Formula & Symmetry & Case & Functional & Remark & Result \\
\hline
rhombohedral BaTiO$_{3}$ & - & $\mathrm{Na_{Ba}}$ center & DFT-HSE06 & not checked against measurements & highest stable charge 3 e; lowest stable charge -1 e \\
Mg$_{3}$CdTe$_{4}$ & P$\bar{4}$3m & $\mathrm{Si_{Te}}$ center, an ordered alloy & DFT-HSE06 & a further charge may be stable; a charge may not be stable & highest stable charge 4 e \\
ScAl$_{7}$N$_{8}$ & Cm & $\mathrm{Ta_{i}}$ center, an ordered alloy & r2SCAN with HSE06 band edges & a lower state may be missing; a further charge may be stable & highest stable charge 5 e \\
Zn$_{4}$SeS$_{3}$ & P$\bar{4}$3m & $\mathrm{Mg_{i}}$ center, an ordered alloy & DD-RSH-CAM & a lower state may be missing; a further charge may be stable; this method missed its lab check & highest stable charge 2 e \\
orthorhombic SrBi$_{2}$Ta$_{2}$O$_{9}$ & Cmc2$_{1}$ & $\mathrm{Pd_{i}}$ center & DD-RSH-CAM & a further charge may be stable; a lower state may be missing; this method missed its lab check & highest stable charge 4 e; lowest stable charge 0.00 e \\
MgZnO$_{2}$ & Pmc2$_{1}$ & $\mathrm{Ir_{Zn}}$ center, an ordered alloy & DD-RSH-CAM & a further charge may be stable & highest stable charge 3 e; lowest stable charge -1 e \\
Al$_{2}$SbAs & P$\bar{4}$m2 & $\mathrm{Pd_{i}}$ center, an ordered alloy & DD-RSH-CAM & a lower state may be missing; a further charge may be stable; this method missed its lab check & highest stable charge 1 e; lowest stable charge 0.00 e \\
rhombohedral Sb$_{2}$Te$_{3}$ & - & $\mathrm{Ni_{Sb}}$ center & DD-RSH-CAM & a further charge may be stable; this method missed its lab check & highest stable charge 0.00 e; lowest stable charge -1 e \\
GaAl7N8 & Cm & Sc on Ga's site, an ordered alloy & DD-RSH-CAM & - & highest stable charge 1 e; lowest stable charge 0.00 e \\
HfZrO4 & P-1 & Co on Zr's site, an ordered alloy & r2SCAN with HSE06 band edges & this method missed its lab check & highest stable charge 1 e \\
GaAl$_{3}$P$_{4}$ & P$\bar{4}$3m & $\mathrm{Cu_{Al}}$ center, an ordered alloy & r2SCAN with HSE06 band edges & this method missed its lab check & highest stable charge 1 e; lowest stable charge -2 e \\
stibnite Sb$_{2}$S$_{3}$ & Pnma & $\mathrm{Si_{i}}$ center & DD-RSH-CAM & a further charge may be stable; a lower state may be missing; this method missed its lab check & highest stable charge 4 e; lowest stable charge 0.00 e \\